First-principles data

F6Pb2Sr(110) slab [#71], 10.1 Å slab / hybrid DFT (HSE06) / VBM depth below vacuum 7.48 eV
Ga4Al2AsSb5 [C2], (100) surface, 19.2 Å film / DFT (r2SCAN) / VBM depth below vacuum 4.86 eV
Cs2F4O2Os(010) slab [#12], 6.3 Å slab / vdW-DF-cx / VBM depth below vacuum 4.16 eV
calcium metavanadate(001) slab [#15], 5.6 Å slab / HISS / VBM depth below vacuum 10.16 eV
Hf2VS3Se3 [Cm], sheet, 1 layer / HSE06+D3(BJ) / VBM depth below vacuum 6.07 eV
In4SSe3 [#10], two-dimensional crystal, 2 layers thick / DFT-LDA / VBM depth below vacuum 5.92 eV
lanthanum sulfofluoride(11-20) slab [#187], 12.3 Å slab / DFT-LDA / VBM depth below vacuum 5.38 eV
BaMgS2(100) slab [#59], 12.5 Å slab / hybrid DFT (HSE06) / VBM depth below vacuum 5.34 eV
BaLaNO(100) slab [#29], 3.7 Å slab / HISS / VBM depth below vacuum 2.52 eV
CrCsSe2(11-20) slab [#166], 7.7 Å slab / DFT (PBEsol) / VBM depth below vacuum 2.93 eV
As4Ba3In2(010) slab [#12], 8.8 Å slab / DFT (PBEsol) / VBM depth below vacuum 3.79 eV
As2In3Sb(010) slab [#36], 11.4 Å slab / DFT-LDA / VBM depth below vacuum 4.97 eV
AuO2Y(10-10) slab [#194], 12.2 Å slab / DFT-LDA / VBM depth below vacuum 5.71 eV
KBiTe2 [R-3m], (11-20) surface, 4.5 Å film / HSE12 / VBM depth below vacuum 5.01 eV
PtSSe [#12], two-dimensional crystal, 1 layer thick / HSE06+D3 / VBM depth below vacuum 6.41 eV
La3AgO6 [P2/m], (110) surface, 6.4 Å film / hybrid DFT (HSE06) / VBM depth below vacuum 6.28 eV
Mg2MnSe3(100) slab [#44], 8.4 Å slab / DFT (r2SCAN) (remark: not the ground state) / VBM depth below vacuum 5.79 eV
HNZr(110) slab [#216], 3.5 Å slab / DFT (r2SCAN) / VBM depth below vacuum 5.14 eV
Pt2S3Se, Te substituting for S (site 1 of 3) in a sheet, 5.56% Te / hybrid DFT (HSE06) (remark: doubtful) / VBM depth below vacuum 6.50 eV
In2Al3Sb5 [I-4m2], (100) surface, 4.5 Å film / DFT (PBEsol) / VBM depth below vacuum 4.96 eV
CrBr2 [P42/mnm], (001) surface, 9.4 Å film / r2SCAN+rVV10 / VBM depth below vacuum 4.95 eV
P2S6Ti [#146], two-dimensional crystal, 2 layers thick / EV93 / VBM depth below vacuum 6.15 eV
Zr2Ni2GaSb [I-42d], (110) surface, 4.2 Å film / DFT (PBEsol) / VBM depth below vacuum 3.89 eV
beta-C2CuRb(110) slab, 12.6 Å slab / TASK / VBM depth below vacuum 4.11 eV